First-principles data

- Al2CO (P-6m2), (11-20) surface, 5.2 Å film: HSE06@PBE electron affinity χ 2.77 eV
- TaNbP2 (Cm): GGA-PBE (remark: doubtful) shear modulus (VRH average) 108.8 GPa, E_VRH 275.4 GPa, isotropic Poisson ratio (VRH) 0.266, polycrystalline P-wave velocity 6.249 km s⁻¹, aggregate shear-wave velocity VS 3.528 km s⁻¹, θD^el 464.1 K
- orthorhombic NbW₂Mo₃ (Cmm2): GGA-PBE density of electronic states g(E) within roughly 0.2 eV on either side of the Fermi level 0.496 states/eV per atom, shear modulus (VRH average) 116.6 GPa, E_VRH 304.0 GPa, isotropic Poisson ratio (VRH) 0.304, polycrystalline P-wave velocity 5.697 km s⁻¹, aggregate shear-wave velocity VS 3.025 km s⁻¹
- ordered CrI₂.₅Cl₀.₅, 2D form: r²SCAN (remark: doubtful: it includes the strain energy of another functional's geometry) E_mix (reference: CrCl₃ and CrI₃ sheets of the same type) 11.83 meV atom⁻¹
- orthorhombic Cd₃ZnTe₃Se (Amm2): GGA-PBEsol ΔEf -0.42 eV atom⁻¹
- cubic IrPd₃ (Pm3̄m): MACE-MPA-0 (machine-learned potential) ΔEf 0.15 eV atom⁻¹
- rhombohedral CaB₃C₃ (R3m): GGA-PBE density of electronic states g(E) within roughly 0.4 eV on either side of the Fermi level 0.297 states/eV per atom
- MgSbS3, sheet: revPBE+D3(BJ) IP 6.63 eV